{"formula": "AlBNAs", "sg": "R3m, #160", "case": "(0001) biaxial strain, ε = -0.75%", "xc": "CHGNet 0.3.0 (machine-learned potential)", "volume [Å^3/atom]": 13}